DFT results

When the close-packed steps (A and B in turn) on the (0001) surface of Ru in P63/mmc (unreconstructed, one layer high, from the vicinal (01-14) surface with terraces 4.7 Å wide, with two sorts of step in turn, for the Ru atom with 10 neighbours within 3.15 Å) is calculated with PBEsol, the outward displacement from the bulk site (normal to the vicinal surface) is 0.00 Å, the mean change in its bond lengths from the bulk is -0.9 % and the centre of its occupied d states (relative to the Fermi level) is -3.02 eV.
When tantalum mononitride (01-12) in P-6m2, hexagonal (WC-type structure, 16.3 Å slab relaxed in a 1×1 surface cell, cleaved between planes 0.42 Å apart, N-terminated on one side and Ta-terminated on the other, on the N-terminated face, for the N atom 1.29 Å below the topmost atom) is calculated with r2SCAN (remark: r2SCAN probably overstates the clean faces' magnetism), the outward displacement from the bulk site is -0.12 Å, the lateral displacement from the bulk site is 0.01 Å, the Bader charge is -1.55 e, the shortest N-Ta distance is 2.131 Å and the atomic magnetic moment is 0.00 μB.
We ran PBEsol on a kink in the A step (close-packed, with a square microfacet) on the (111) surface of Al in Fm-3m (unreconstructed, from the vicinal (659) surface with kinks 9.9 Å apart and terraces 9.4 Å wide, mean over the Al atoms with 9 neighbours within 3.41 Å) and found that its outward displacement from the bulk site (normal to the vicinal surface) is 0.01 Å and its mean change in its bond lengths from the bulk is -0.4 %.
We ran r2SCAN on the (100) surface of GeO2 in P42/mnm (rutile-type structure, 17.7 Å slab, relaxed in the 1×1 cell, cut between atomic planes 0.50 Å apart, with O outermost on both sides, for the O atom 1.75 Å below the outermost atom) and found that its outward displacement from the bulk site is 0.08 Å, its lateral displacement from the bulk site is 0.14 Å, its Bader charge is -1.27 e and its shortest O-Ge distance is 1.87 Å.
When vanadium trialuminide (1 0 1) in I4/mmm, tetragonal (D022 structure, 17.0 Å slab, relaxed in the 1×1 surface cell, cleaved between planes 0.85 Å apart, Al-terminated on both faces, on one of the two faces, Al atom 2.46 Å below the outermost atom) is calculated with r2SCAN (remark: r2SCAN probably overstates the clean faces' magnetism), the outward displacement from the bulk site is 0.01 Å, the lateral displacement from the bulk site is 0.01 Å, the Bader charge is 0.00 e, the shortest Al-Al distance is 2.651 Å and the atomic magnetic moment is 0.00 μB.
When the close-packed step with a square microfacet (A-step) on the Ti termination of the (111) surface of titanium mononitride in Fm-3m, cubic (stepped (112) surface, 6.9 Å terraces separated by unreconstructed monolayer-high steps, edge termination favored by PBEsol at the middle of the chemical potential range, least coordinated site N with 3 neighbors, 1.3 N atoms per period above the bulk-plus-terrace count, evaluated for the N atom having 5 neighbors in a 2.53 Å radius) is calculated with PBEsol, the outward displacement from the bulk site (normal to the vicinal surface) is 0.02 Å and the mean change in its bond lengths from the bulk is -2.1 %.
When molybdenum monocarbide (10-10) in P-6m2, hexagonal (structure type: WC, slab: 17.7 Å, cell: 1×1 (relaxed), plane spacing at cut: 1.68 Å, terminations: C and Mo (opposite sides), face: C-terminated, site: Mo, depth below outermost atom: 0.59 Å) is calculated with r2SCAN, the outward displacement from the bulk site is 0.01 Å, the lateral displacement from the bulk site is 0.00 Å, the Bader charge is 1.47 e and the shortest Mo-C distance is 2.11 Å.
When the (111) surface of ZnSe in F-43m (19.6 Å slab, relaxed in the 1×1 cell, cut between atomic planes 2.45 Å apart, with Zn outermost on one side and Se on the other, on the side cut with Zn outermost, for the outermost Zn atom) is calculated with r2SCAN (remark: may depend on the slab's thickness), the outward displacement from the bulk site is -0.13 Å, the lateral displacement from the bulk site is 0.00 Å, the Bader charge is 0.66 e and the shortest Zn-Se distance is 2.377 Å.
When the non-close-packed step running along [1-100] on the (0001) surface of titanium in P6_3/mmc, hexagonal (mean for Ti atoms coordinated by 10 atoms within 3.41 Å, non-reconstructed (11-29) vicinal with terraces of width 6.5 Å, averaged over the alternating pair of single-height steps) is calculated with PBEsol, the outward displacement from the bulk site (normal to the vicinal surface) is -0.11 Å, the mean change in its bond lengths from the bulk is -1.0 % and the centre of its occupied d states (relative to the Fermi level) is -1.14 eV.
We ran r2SCAN on CuZn (1 1 0) in Pm-3m, cubic (16.5 Å slab model cleaved across an interlayer gap of 2.06 Å, relaxed with (1×1) periodicity, each face ending in Cu and Zn, Zn atom nearest the vacuum) and found that its outward displacement from the bulk site is 0.12 Å, its lateral displacement from the bulk site is 0.00 Å, its Bader charge is 0.16 e and its shortest Zn-Cu distance is 2.535 Å.
We ran r2SCAN on zirconium diboride (10-10) in P6/mmm, hexagonal (AlB2-type structure, 16.5 Å slab relaxed in a 1×1 surface cell, cleaved between planes 0.91 Å apart, B-terminated on one side and Zr-terminated on the other, on the Zr-terminated face, for the topmost Zr atom) (remark: r2SCAN probably overstates the clean faces' magnetism) and found that its outward displacement from the bulk site is -0.06 Å, its lateral displacement from the bulk site is 0.00 Å, its Bader charge is 1.29 e and its shortest Zr-B distance is 2.493 Å.
When zinc (11-20) in P6_3/mmc, hexagonal (cleavage plane between layers 1.30 Å apart, 15.7 Å slab, 1×1 surface cell, relaxed, one of its two surfaces, Zn site 0.90 Å under the top atom) is calculated with r2SCAN (remark: may depend on the slab's thickness), the outward displacement from the bulk site is 0.16 Å, the lateral displacement from the bulk site is 0.46 Å, the Bader charge is -0.01 e and the shortest Zn-Zn distance is 2.472 Å.